| formula | symmetry | theory | result |
|---|---|---|---|
| KInF3 | R-3 | vdW-DF | enthalpy of formation -2.8 eV per atom |
| BaCaSrFeO6 | I-4 | vdW-DF | mean density of states in a window of roughly ±0.4 eV centred on E$_{F}$ 0.505 states/eV per atom; electron spin polarization in an energy window around E$_{F}$ -49.49 %; largest on-site spin moment 2.312 μB |